{"compound": "ZnTe", "space_group": "F-43m", "system": "O migration by the interstitial mechanism, path: the lowest for long-range travel, charge 0", "method": "r2SCAN", "remark": "not checked against measurements", "migration barrier at a hydrostatic volume change of -1.5% [eV]": 0.861, "migration barrier at a hydrostatic volume change of +1.5% [eV]": 0.869, "migration barrier at -2% biaxial strain in the (001) plane in the most favourable orientation [eV]": 0.808, "migration barrier at -1% strain under uniaxial stress along [110] in the most favourable orientation [eV]": 0.866, "migration barrier at +1% strain under uniaxial stress along [110] in the most favourable orientation [eV]": 0.881}
{"compound": "C-type Y2O3", "system": "Y-vacancy-assisted migration of Y-site Ga, path: the lowest for long-range travel, charge -3", "method": "r2SCAN", "remark": "a rival form or path lies close; not checked against measurements", "migration barrier at a hydrostatic volume change of -1.5% [eV]": 2.397, "migration barrier at a hydrostatic volume change of +1.5% [eV]": 2.170, "migration barrier at -2% biaxial strain in the (001) plane in the most favourable orientation [eV]": 2.275, "migration barrier at +2% biaxial strain in the (001) plane in the most favourable orientation [eV]": 2.112, "migration barrier at -1% strain under uniaxial stress along [110] in the most favourable orientation [eV]": 2.269, "migration barrier at +1% strain under uniaxial stress along [110] in the most favourable orientation [eV]": 2.316}